First-principles data

* La5Ru2 (001) (#15), top layer La, then La and Ru: r2SCAN meta-GGA E_vac − E_F 2.40 eV
* FeIr4 (101) (#87), top layer a half layer of Fe, then Ir: r2SCAN meta-GGA E_vac − E_F 4.78 eV
* Ca2Pt2Ag (011) (#71), top layer Ag, then Pt: r2SCAN meta-GGA E_vac − E_F 4.01 eV
* GdNiAl2 (Cmcm), (001) surface, ending in Al over GdNi: r2SCAN meta-GGA E_vac − E_F 4.05 eV
* Sc2Mg2CuAu2Zn (001) (#115), top layer a half layer of AuZn, then ScMg: r2SCAN meta-GGA E_vac − E_F 4.10 eV
* CaPdPb (11-21) (#189), top layer 2 Pd, then 2 Ca: r2SCAN meta-GGA E_vac − E_F 3.47 eV
* BaPtGe3 (101) (#107), top layer Ba, then Ge and Pt: r2SCAN meta-GGA E_vac − E_F 1.66 eV
* CuNiCr4Se8 (F-43m), (110) surface, ending in Cr2Se4 over CuNiCr2Se4: r2SCAN meta-GGA E_vac − E_F 5.58 eV